DFT results

With LAK on r²SCAN geometries, we obtain for an O atom (bonded to 1 In and 2 Ga; 2.98 Å from the defect) at interstitial H (charge -1; as H on metal; nearest metals In at 1.7 Å, Zn at 2.7 Å, In at 2.7 Å, Zn at 3.9 Å and Ga at 3.9 Å) in amorphous InGaZnO4 of low density (5.53 g/cm³) (remark: such values missed their lab check; a learned potential made the glass; usually not the lowest form at this charge; includes a lasting rearrangement of the glass) a NQCC C_Q for ¹⁷O of 6.13 MHz.